First-principles data

compound  space group  case  method  remark  result
monoclinic Ag<sub>2</sub>GaAl<sub>6</sub>  C2/m  (100) face, 4.2 Å thick film  PBEsol  -  surface energy 1.14 J/m2
ScInAl6N8  P3m1  neutral N vacancy (site 1 of 8), 64-atom cell  r²SCAN0  doubtful  net spin moment of the cell 1 μB
tetragonal YRu<sub>2</sub>Ga<sub>2</sub>B  P4/mmm  Ru-site Ir (Ir<sub>Ru</sub>), substituted fraction x = 1/8  BLYP  -  density of states within about 0.4 eV of the Fermi level 0.361 states/eV per atom
cubic YScPd<sub>2</sub>  Fm-3m  neutral Pd-on-Y antisite defect (Pd<sub>Y</sub>), 32-atom host supercell, chemical potentials taken from the elemental phases  PET-OMat-S (machine-learned potential)  -  defect formation energy 0.73 eV
hexagonal NbIr<sub>3</sub>  P6<sub>3</sub>/mmc  (0001) face, 8.9 Å thick film  PBEsol  -  surface energy 2.94 J/m2
monoclinic TaNi<sub>4</sub>Ga  C2/m  (010) face, 15.5 Å thick film  r2SCAN  -  work function 4.65 eV
trigonal ScInW<sub>2</sub>O<sub>8</sub>  P-3m1  -  r2SCAN  -  energy of formation -2.46 eV/atom
Ti4Pd  I4/mmm  (001) surface, 8.5 Å film  HSE06  doubtful: it includes the strain energy of another functional's geometry  surface energy 1.59 J/m2
tetragonal Hf<sub>2</sub>Al  I4/mcm  (100) face, 6.8 Å thick film  r²SCAN+rVV10+SOC  -  density of states within about 0.2 eV of the Fermi level 0.744 states/eV per atom
skippenite (Bi<sub>2</sub>Se<sub>2</sub>Te)  R-3m  Bi-site Ag (Ag<sub>Bi</sub>), substituted fraction x = 1/14  LDA  doubtful: it includes the strain energy of another functional's geometry  substitution energy 1.33 eV
monoclinic Cd<sub>3</sub>ZnTe<sub>2</sub>Se<sub>2</sub>  C2  -  rMS-RPBEl  -  hole mass (harmonic mean over directions) 0.199 m_e; energy of mixing from Cd3ZnTe4 and Cd3ZnSe4 in the I-42m structure 8.699 meV/atom
tetragonal CoPdNi<sub>2</sub>  I-4m2  -  PBEsol  -  elastic constant C12 189.0 GPa; elastic constant C13 174.8 GPa; elastic constant C33 310.4 GPa; elastic constant C44 132.0 GPa; largest spin moment on one atom 1.844 μB; Poisson's ratio (Hill average) 0.304
Ca2Ta2O7  Fd-3m  Fe substituting for Ta, 1 in 8  r2SCAN  -  net spin moment of the cell 3 μB; largest spin moment on one atom 2.423 μB
MgGeSb2  P3m1  (11-20) surface, 8.9 Å film  PET-OMAD-S (machine-learned potential)  -  surface energy 0.26 J/m2
triclinic Ca<sub>3</sub>Bi<sub>3</sub>As<sub>2</sub>PSe<sub>2</sub>S  P1  -  r2SCAN  -  bulk modulus 53 GPa
PtTeCl2  P-1  sheet, 2 layers  r²SCAN+rVV10  -  ionization energy 7.09 eV
monoclinic SnPt<sub>2</sub>S<sub>2</sub>Se<sub>4</sub>  C2/m  -  TM  -  calculated smallest direct gap 1.154 eV
monoclinic La<sub>6</sub>Ru<sub>2</sub>Zn  C2/m  Zn-site Ga (Ga<sub>Zn</sub>), substituted fraction x = 1/4  r²SCAN+D3(BJ)-ATM  -  density of states within about 0.4 eV of the Fermi level 0.948 states/eV per atom
orthorhombic Sr<sub>2</sub>CaPd<sub>4</sub>Sb<sub>3</sub>  C222  -  r²SCAN+D3(BJ)  -  density of states within about 0.4 eV of the Fermi level 0.424 states/eV per atom
rhombohedral Fe<sub>3</sub>Co<sub>4</sub>  R3m  neutral Co vacancy (V<sub>Co</sub>) (next to 2 Co and 6 Fe), Co-rich case, periodic cell with 28 atoms  PBEsol  -  defect formation energy 1.85 eV
monoclinic CrRh<sub>5</sub>  Cm  -  PET-OMat-S (machine-learned potential)  -  volume 13.7 Å³/atom
pyrite-type FeTe<sub>2</sub>  -  (001) face, 12.4 Å thick film  PET-OMat-S (machine-learned potential)  -  surface energy 0.65 J/m2
monoclinic Nb<sub>2</sub>WMo<sub>8</sub>  C2/m  (110) face, 9.3 Å thick film  r²SCAN+SOC  doubtful: it includes the strain energy of another functional's geometry  surface energy 3.44 J/m2
tetragonal Ta<sub>8</sub>Mo  I4/mmm  -  PBEsol  without LO-TO splitting  top optical phonon 185 cm-1
Nb10LiGa7  Cm  far pair  r2SCAN  doubtful: the cells may differ in a second way, such as a distortion that only some of them made, so their differences needn't come from the stated change  interaction energy of the pair (negative for attraction) -1.051 eV
hexagonal Sc<sub>2</sub>ZnAl<sub>3</sub>  P6<sub>3</sub>/mmc  (10-10) face, 13.8 Å thick film  r2SCAN  -  work function 3.64 eV
triclinic H<sub>3</sub>CdSBr<sub>3</sub>  P1  -  DD-r²SCANH  -  calculated band gap 4.81 eV
tetragonal YB<sub>4</sub>  P4/mbm  B-site Te (Te<sub>B</sub>) (site 2 of 3), substituted fraction x = 1/32  TM  -  density of states within about 0.4 eV of the Fermi level 0.143 states/eV per atom
Ca3Pt4Si2  C2/m  Ga substituting for Si, 1 in 6  HSE06  -  substitution energy 0.24 eV
tetragonal Sc<sub>5</sub>FeZn<sub>4</sub>  P4/mmm  -  HSE06  -  calculated band gap 0.00 eV
monoclinic TiAl<sub>2</sub>Cl<sub>8</sub>  C2/c  Ti-site Ta (Ta<sub>Ti</sub>), substituted fraction x = 1/4  DD-RSH-CAM  doubtful  calculated widest gap near the Fermi level 4.211 eV
tetragonal Pd<sub>5</sub>SnSe  P4/mmm  Sn-site Mn (Mn<sub>Sn</sub>), substituted fraction x = 1/4  SevenNet-0 (machine-learned potential)  -  substitution energy 1.08 eV